First-principles data

Task: estimate the RPBE ΔSCF on r²SCAN+rVV10 geometries result for a C atom (bonded to F and 2 C, and to Co of the surface) of intact adsorbed hexafluorobutadiene on bare Co(0001) surface (adsorption density 1.19 nm⁻²) (remark: its lab check passed, but had no case like this).
Answer: core-level C 1s binding energy (from the Fermi level, calibrated to one measured line) 286.12 eV

Task: estimate the r²SCAN result for an O atom (bonded to 4 Zn; 3.02 Å from the defect) at interstitial H (charge -1; as a hydroxyl; nearest metals Zn at 2.3 Å, Zn at 2.3 Å, Zn at 2.6 Å, Zn at 2.7 Å and Zn at 2.9 Å) in amorphous In-Zn-O with In:Zn = 1:5 (remark: not checked against measurements; a learned potential made the glass; it may ionize in a larger cell; metals trap two of the electrons, and in HSE06 such forms are almost never as stable as charge +1; without the cell's charged background, about 0.2 eV higher per unit of positive charge; with the core hole its sign may differ).
Answer: initial-state O 1s binding-energy shift (relative to its element's mean in the defect-free film) 0.18 eV and initial-state O 1s binding-energy shift (relative to the same atom without the defect) 0.11 eV

Q: What does scalar-relativistic PBE0 give for an isolated system of one neutral technetium atom and one neutral iodine atom (lowest state found, referenced to the free atoms) (remark: not checked against measurements)?
A: The interaction energy (2.4 Å apart) is -2.764 eV.

Q: What does rev-vdW-DF2 give for selenium atom replacing hafnium in a free-standing 1T-HfSe₂ monolayer (remark: depends on the cell's size; not checked against measurements)?
A: The formation energy when neutral (from solid Se and hcp Hf) is 4.64 eV, the formation energy when neutral (Hf-rich) is 6.56 eV and the formation energy when neutral (Se-rich) is 0.82 eV.

Q: What does HSE06 (partly with r²SCAN force constants) + T-matrix and Boltzmann transport give for Ag on Ga's site in wurtzite GaN (P63mc) (charge -2, no free-carrier scattering, 1e20 defects/cm³, averaged over directions) (remark: the same calculation in r2SCAN missed its lab check on dopants that give free carriers; the defect's scattering is probably a little low)?
A: The lattice thermal conductivity at 300 K (with only the defect's force-constant change) is 108 W/(m K).

Q: What does optB88-vdW//r²SCAN+rVV10 give for the reaction [C4H7O]* + RuCp2 → C5H5* + [C4H7O]Ru(C5H5)* (RuCp2 = bis(cyclopentadienyl)ruthenium) at a full inhibitor layer of butanal (bound by butanal → C4H7O* + ½ H2; 5.6 per nm²) on clean (100)-oriented TiN surface (A = 1.78 nm² per cell) (remark: not checked against measurements; from a constrained structure, not a true saddle)?
A: The transition-state energy (relative to the separated reactants) is 4.97 eV and the activation barrier (from the adsorbed state) is 5.74 eV.

Task: estimate the r²SCAN-D4/SMD//B3LYP-D4 result for HF attack on a Si(OH)₃-SnH₃ cluster representing SiGeSn with Si–Sn bond rupture in aqueous medium (3 additional explicit H₂O, etchant at 1 mol L⁻¹, associative reaction path) (remark: this method missed its lab check).
Answer: Gibbs energy barrier at 25 °C (largest rise from the reactants or any minimum reached first) 49.2 kJ/mol and log10 of the Eyring rate per bond in s⁻¹ (25 °C, 1 mol/L of etchant) 4.2

Task: estimate the r²SCAN+rVV10//rev-vdW-DF2 result for Ni(CH₂CHCH₂)/Ni(111) (remark: the same calculation in rev-vdW-DF2 missed its lab check).
Answer: formation energy (against Ni(s), CH4(g) and H2(g)) 3.46 eV

Q: What does rev-vdW-DF2 give for BH/Ir(111)?
A: The net Bader charge on the adsorbate is 0.30 e, the work function change on adsorption (one adsorbate per 1.03 nm²) is 0.01 eV and the highest harmonic wavenumber of the adsorbate is 2528 cm-1.

Q: What does r²SCAN on r²SCAN+rVV10 geometries give for the reaction Si-O + HBr → Si-Br + H-O of one molecule with one Si-O bond in OSG (SiCOH) with a Si-CH₂-Si to Si-O-Si ratio of 1:3 (Si₃₂C₁₆O₄₈H₃₂ cell) (one representative site, d(Si–O) = 1.62 Å, ∠Si–O–Si = 136°, attacked Si bound to 4 O, leaving O to 2 Si) (remark: barely checked against measurements; the glass is a bond-switching model; probably about 0.2 eV too low, to judge by coupled cluster on molecules; the attacked bond doesn't fully break)?
A: The transition-state energy (relative to the free gas and the empty glass) is 1.72 eV and the activation barrier (from the molecule's lowest state beside the bond) is 1.07 eV.

Task: estimate the DD-PBE0 on HSE06 geometries result for Ga on Si's site next to Ga on Si's site in diamond cubic Si (Fd-3m) (charge -1, spin 1/2, about D3d symmetry, nucleus: Si with 4 Si at 2.35 to 2.36 Å, 5.87 Å from the atom with the most spin, mean of 6 alike) (remark: the isotropic part lacks core polarization).
Answer: isotropic ²⁹Si hyperfine coupling a -7.32 MHz and axial ²⁹Si hyperfine coupling b (A∥ = a + 2b) -1.62 MHz

Q: What does transition-state theory on rev-vdW-DF2//r²SCAN+rVV10 give for the reaction AlEt3 → AlEt2* + Et* (AlEt3 = triethylaluminium) on pristine Ru(0001) (1.01 nm² periodic slab, gas held at 10 Pa) (remark: this method missed its lab check on sticking probabilities; an upper limit; no saddle was found)?
A: The log10 of the reaction probability per collision (250 °C) is 0.0.

Q: What does r²SCAN + a Boltzmann size-effect model give for La1 Ni2 Si1 (R3̄m) (single-crystalline, (112̄0) top surface, I ∥ [11̄01̄], specularity parameter p = 0 at all surfaces) (remark: not checked against measurements; its bulk resistivity comes from a calculation that missed its lab check)?
A: The square-wire resistivity at 295 K (5 nm wide) is 93.2 μΩ cm, the square-wire resistivity at 295 K (10 nm wide) is 66.1 μΩ cm and the square-wire resistivity at 295 K (20 nm wide) is 52.6 μΩ cm.

Q: What does r²SCAN give for ordered Cd-for-Al substitution (1 per 8 Al sites) in Al1 N1 (P6₃mc) (wurtzite phase, neutral Al₇CdN₈ cell with P3m1 symmetry, under uniaxial tensile stress in the [0001] direction)?
A: The strain energy (at 13.8% tensile strain) is 176.2 meV/atom.

Task: estimate the RPBE result for N4 Si3 (P6₃/m) (β-Si₃N₄ structure, (011̄0)[21̄1̄0] shear, other stress components relaxed).
Answer: true shear stress (at 1.4% shear strain) 1.55 GPa, true shear stress (at 3.5% shear strain) 3.90 GPa, true shear stress (at 7% shear strain) 7.82 GPa, true shear stress (at 10.5% shear strain) 11.7 GPa, true shear stress (at 14% shear strain) 15.2 GPa and true shear stress (at 17.5% shear strain) 18.2 GPa

Q: What does LC-ωPBE-D3(BJ)/SMD//B3LYP-D4 give for the aqueous cleavage of the Ge-O bond of GeH(GeH3)2-OH (a cluster model of germanium) by HF2⁻ (3 additional explicit H₂O, etchant at 1 mol L⁻¹, associative reaction path) (remark: this method missed its lab check)?
A: The Gibbs energy barrier at 25 °C (largest rise from the reactants or any minimum reached first) is 50.5 kJ/mol and the log10 of the Eyring rate per bond in s⁻¹ (25 °C, 1 mol/L of etchant) is 4.0.

Task: estimate the DD-PBE0 on HSE06 geometries result for the Fᵢ-O_C associate in 4H-SiC (4H, C(k) site, q = 0, S = 1/2, approx. Cs symmetry).
Answer: net spin on all the C atoms 0.24 electrons, net spin on all the F atoms 0.02 electrons, net spin on all the O atoms 0.01 electrons and net spin on all the Si atoms 0.72 electrons

Task: estimate the r²SCAN result for interstitial He in rock-salt ZrN (Fm-3m) (in the lowest form on its migration path) (remark: not checked against measurements).
Answer: relaxation volume 5.1 Å³

Task: estimate the HSE06 on r²SCAN geometries result for a Zn atom (neighbours O at 1.92, 1.93, 1.99 and 2.01 Å; nearest metal Zn at 3.00 Å; 4.71 Å from the defect) at an O vacancy holding one H (charge 0; as H on metal; the missing O was bonded to 3 In and 1 Ga; nearest metals Ga at 1.9 Å, In at 2.3 Å, In at 2.5 Å, In at 2.8 Å and In at 2.9 Å) in amorphous InGaZnO4 of low density (5.53 g/cm³) (remark: not checked against measurements; a learned potential made the glass; the isotropic part lacks core polarization; this form is never the stable one in HSE06).
Answer: isotropic ⁶⁷Zn hyperfine coupling -4.9 MHz, principal ⁶⁷Zn hyperfine value (smallest in size) -4.6 MHz, principal ⁶⁷Zn hyperfine value (middle in size) -4.8 MHz and principal ⁶⁷Zn hyperfine value (largest in size) -5.3 MHz

Task: estimate the ωB97M-V//ωB97X-D3(BJ) result for the gas-phase dissociative ionization e⁻ + Me2NNH2 → NMe2 + NH2⁺ + 2 e⁻ (parent molecule: 1,1-dimethylhydrazine).
Answer: thermochemical threshold energy at 0 K 13.70 eV

Q: What does PBE0-D3(BJ)//ωB97X-D3(BJ) give for the GaCl + H⁺ + 2e⁻ channel in the electron ionization of gas-phase GaHCl (remark: not checked against measurements)?
A: The thermochemical threshold energy at 0 K is 14.60 eV.

Q: What does B2GP-PLYP-D3(BJ)//ωB97X-D3(BJ) give for the gas-phase dissociative electron attachment e⁻ + GeCl2(PMe3) → GeCl2⁻ + PMe3 (remark: not checked against measurements)?
A: The thermochemical threshold energy at 0 K is -0.20 eV.

Q: What does TASK give for a Si dangling bond (backed by three Si, a centre of the Pb family) near the interface of Si₄O₅N₂ on (001)-oriented Si (z = 0.9 Å into Si, with z = 0 at interface 1) (remark: one site in one model; the same calculation in HSE06 failed its lab check)?
A: The transition level above valence band of Si (0/-1) is 0.94 eV.

Q: What does rev-vdW-DF2 give for solid Zr2(dmap)2(OiPr)6 (ordered representation of a disordered molecular crystal, in space group P1̄, primitive cell containing 2 formula units)?
A: The mean Zr-O bond length is 2.113 Å, the mean Zr-N bond length is 2.538 Å, the mean bridged Zr-Zr distance is 3.298 Å, the shortest intermolecular H-H contact is 2.07 Å, the shortest intermolecular C-H contact is 2.87 Å and the shortest intermolecular C-C contact is 3.65 Å.